Computed values

When wurtzite BP [P63mc] (+0.75% biaxial strain in the (11-20) plane) is calculated with GFN1-xTB (tight binding), the E<sub>strain</sub> is 1.709 meV per atom and the mean biaxial stress (tension positive) is 3.022 GPa.
When fcc Pd (+1.6% uniaxial strain along [111], other dimensions held) is calculated with EAM (force field), the E<sub>strain</sub> is 3.190 meV per atom and the uniaxial stress (tension positive) is 4.255 GPa.
When MgAl<sub>2</sub>O<sub>4</sub> spinel [Fd-3m, No. 227] (-1% biaxial strain in the (110) plane) is calculated with r2SCAN, the E<sub>strain</sub> is 2.712 meV per atom and the mean biaxial stress (tension positive) is -4.324 GPa.
We ran r2SCAN on tetragonal SiS<sub>2</sub> (+1.6% biaxial strain in the (110) plane) and found that its E<sub>strain</sub> is 2.055 meV per atom and its mean biaxial stress (tension positive) is 0.972 GPa.